{"formula": "Hf2Nb2C3N", "sg": "Pmmm", "xc": "PET-OMat-S (machine-learned potential)", "B0 [GPa]": 260}
{"formula": "KRhTe2", "sg": "P-3m1", "xc": "rev-vdW-DF2", "B0 [GPa]": 43}
{"formula": "ordered LaAg3Al0.5Ga1.5", "sg": "P-6m2", "xc": "PET-OMat-S (machine-learned potential)", "B0 [GPa]": 71}
{"formula": "RhNiAl2", "sg": "Cmmm", "xc": "HSE06 hybrid DFT", "remark": "doubtful: it relaxed to a cell whose proportions differ from the given one's by over 8%", "B0 [GPa]": 192}